Simulation summary

DFT-HSE06 predicts that a substitutional Bi atom adjacent to a single vacancy in diamond-cubic germanium (#227) (at the measured lattice, charge -2, spin 1/2, about Cs symmetry, nucleus: Ge with 4 Ge at 2.45 to 2.46 Å, 4.26 Å from the atom with the most spin, mean of 2 alike) (remark: probably depends on the cell's size; sensitive to the k-mesh; the isotropic part lacks core polarization) has a principal HFCC A(⁷³Ge), smallest in magnitude of -2.78 MHz, a principal HFCC A(⁷³Ge), intermediate in magnitude of -2.84 MHz and a largest-magnitude principal value of the ⁷³Ge hyperfine tensor of -6.13 MHz.